formula, space group, functional, result
La4Bi3Te, I4/mmm, r²SCAN+rVV10, single-crystal elastic constant C11 139 GPa; single-crystal elastic constant C12 13.6 GPa; single-crystal elastic constant C13 13.7 GPa; single-crystal elastic constant C33 139 GPa; single-crystal elastic constant C44 18.7 GPa; single-crystal elastic constant C66 18.8 GPa
Ba2Y(BO3)2Cl, P21/m, r2SCAN meta-GGA, single-crystal elastic constant C11 176 GPa; single-crystal elastic constant C12 43.9 GPa; single-crystal elastic constant C13 54.3 GPa; single-crystal elastic constant C22 157 GPa; single-crystal elastic constant C23 56.5 GPa; single-crystal elastic constant C33 85.2 GPa
SrLa2Au6, P6/mmm, r2SCAN meta-GGA, single-crystal elastic constant C11 129 GPa; single-crystal elastic constant C12 114 GPa; single-crystal elastic constant C13 47.0 GPa; single-crystal elastic constant C33 76.7 GPa; single-crystal elastic constant C44 19.5 GPa
Zr2MnCu, P4/mmm, r2SCAN meta-GGA, single-crystal elastic constant C11 149 GPa; single-crystal elastic constant C12 72.3 GPa; single-crystal elastic constant C13 89.6 GPa; single-crystal elastic constant C33 112 GPa; single-crystal elastic constant C44 54.0 GPa; single-crystal elastic constant C66 36.3 GPa
(NH4)2(N2H6)(SO4)2, P-1, r²SCAN+rVV10, single-crystal elastic constant C45 -1.3 GPa; single-crystal elastic constant C46 -3.1 GPa; single-crystal elastic constant C56 -4.7 GPa
orthorhombic Ni3Rh2, Immm, r2SCAN meta-GGA, single-crystal elastic constant C11 383 GPa; single-crystal elastic constant C12 173 GPa; single-crystal elastic constant C13 119 GPa; single-crystal elastic constant C22 309 GPa; single-crystal elastic constant C23 192 GPa; single-crystal elastic constant C33 401 GPa
CaMg4V3O12, Cc, r²SCAN+U, single-crystal elastic constant C44 66.9 GPa; single-crystal elastic constant C55 65.8 GPa; single-crystal elastic constant C66 53.4 GPa; single-crystal elastic constant C15 -1.3 GPa; single-crystal elastic constant C25 -1.3 GPa; single-crystal elastic constant C35 -2.9 GPa
orthorhombic Sr2RhAuIn4, Amm2, r2SCAN meta-GGA, single-crystal elastic constant C44 24.0 GPa; single-crystal elastic constant C55 23.9 GPa; single-crystal elastic constant C66 49.6 GPa
monoclinic KO2, P2_1/c, r2SCAN meta-GGA, single-crystal elastic constant C11 43.7 GPa; single-crystal elastic constant C12 10.1 GPa; single-crystal elastic constant C13 26.1 GPa; single-crystal elastic constant C22 57.2 GPa; single-crystal elastic constant C23 11.2 GPa; single-crystal elastic constant C33 45.0 GPa
tetragonal Ti8AgZn3, P4/mmm, r2SCAN meta-GGA, single-crystal elastic constant C11 200 GPa; single-crystal elastic constant C12 53.6 GPa; single-crystal elastic constant C13 112 GPa; single-crystal elastic constant C33 144 GPa; single-crystal elastic constant C44 113 GPa; single-crystal elastic constant C66 44.1 GPa
hexagonal Mg3Ni2PtIn3, P-62m, r2SCAN meta-GGA, single-crystal elastic constant C11 156 GPa; single-crystal elastic constant C12 66.0 GPa; single-crystal elastic constant C13 71.0 GPa; single-crystal elastic constant C33 92.6 GPa; single-crystal elastic constant C44 45.8 GPa
trigonal EuAt2, P-3m1, r²SCAN+rVV10, single-crystal elastic constant C11 26.0 GPa; single-crystal elastic constant C12 6.7 GPa; single-crystal elastic constant C13 7.9 GPa; single-crystal elastic constant C33 19.5 GPa; single-crystal elastic constant C44 6.3 GPa; single-crystal elastic constant C14 -3.1 GPa
monoclinic Ca2MgPt2Sn3, Cm, r2SCAN meta-GGA, single-crystal elastic constant C11 111 GPa; single-crystal elastic constant C12 45.6 GPa; single-crystal elastic constant C13 43.5 GPa; single-crystal elastic constant C22 130 GPa; single-crystal elastic constant C23 74.7 GPa; single-crystal elastic constant C33 105 GPa
monoclinic ordered Y3AuSe1.5S0.5, C2/m, r2SCAN meta-GGA, single-crystal elastic constant C46 -9.9 GPa
monoclinic NiS3O9, Cc, r²SCAN+U, single-crystal elastic constant C11 44.3 GPa; single-crystal elastic constant C12 19.9 GPa; single-crystal elastic constant C13 17.4 GPa; single-crystal elastic constant C22 48.8 GPa; single-crystal elastic constant C23 19.6 GPa; single-crystal elastic constant C33 71.5 GPa
monoclinic Y4IrTeSe2, P2/m, r²SCAN+rVV10, single-crystal elastic constant C46 18.8 GPa